Calculated properties

Q: What does PBE0-D3(BJ)//ωB97X-D3(BJ) give for the gas-phase dissociative electron attachment e⁻ + TiPhCl3 → TiPhCl2⁻ + Cl (remark: not checked against measurements)?
A: The thermochemical threshold E_th(0 K) is 2.35 eV.